[r2SCAN+rVV10] Sn_5 on clean TiN(100), lowest in energy among the heaped or upright isomers: min. d(Sn–Sn), intracluster = 2.90 Å, nearest-neighbour distance to surface N = 2.74 Å, cluster net charge from Bader analysis = -0.69 e, cluster net spin magnetic moment from Hirshfeld analysis = 0.0 Bohr magnetons, adhesion energy of the cluster to the support, without cluster relaxation energy (positive = attractive) = 4.20 eV
[r2SCAN+rVV10] 4-atom Sn cluster supported on α-cristobalite SiO2(101) with a single-silanol density of 4.9 nm⁻², lowest-energy structure lying parallel to the surface: min. d(Sn–Sn), intracluster = 2.79 Å, nearest-neighbour distance to surface O = 2.47 Å, cluster net charge from Bader analysis = 0.13 e, cluster net spin magnetic moment from Hirshfeld analysis = 0.0 Bohr magnetons, adhesion energy of the cluster to the support, without cluster relaxation energy (positive = attractive) = 0.86 eV
[r2SCAN+rVV10] 3-atom Sn cluster on the W(110) surface, lowest-energy structure lying parallel to the surface: min. d(Sn–Sn), intracluster = 3.01 Å, nearest-neighbour distance to surface W = 2.75 Å, cluster net charge from Bader analysis = -0.08 e, cluster net spin magnetic moment from Hirshfeld analysis = 0.0 Bohr magnetons, adhesion energy of the cluster to the support, without cluster relaxation energy (positive = attractive) = 10.02 eV
[r2SCAN+rVV10] a 5-atom Sn cluster on Ru(0001), lowest flat-lying form: min. d(Sn–Sn), intracluster = 3.06 Å, nearest-neighbour distance to surface Ru = 2.66 Å, cluster net charge from Bader analysis = 1.37 e, cluster net spin magnetic moment from Hirshfeld analysis = 0.0 Bohr magnetons, adhesion energy of the cluster to the support, without cluster relaxation energy (positive = attractive) = 15.72 eV
[r2SCAN+rVV10] Sn_2 cluster on the bare buckled-dimer Si(100) surface in its p(2×2) cell, lowest-energy structure lying parallel to the surface: min. d(Sn–Sn), intracluster = 3.01 Å, nearest-neighbour distance to surface Si = 2.66 Å, cluster net charge from Bader analysis = 0.48 e, cluster net spin magnetic moment from Hirshfeld analysis = 0.0 Bohr magnetons, adhesion energy of the cluster to the support, without cluster relaxation energy (positive = attractive) = 5.19 eV